Crystal	Symmetry	System	Theory	Remark	Isotropic part of the nitrogen-14 hyperfine tensor [MHz]	Dipolar hyperfine coupling T of ¹⁴N (A∥ = A_iso + 2T) [MHz]
wurtzite AlN	P63mc	Ru on Al's site, charge -2, spin 3/2, about C3v symmetry, nucleus: N with 4 Al at 1.88 to 1.90 Å, 3.35 Å from the atom with the most spin	r2SCAN on HSE06 geometries	in a test radical the isotropic part was over 25% off the all-electron value	1.50	0.28